Simulation summary

O diffusion along the Σ7 (321)[-111] symmetric tilt grain boundary in fcc Rh
functional: DFT-r2SCAN
remark: this method missed its lab check
energy of the substitutional O above the most stable state of O there: 0.17 eV
energy of the interstitial O above the most stable state of O there: 0.00 eV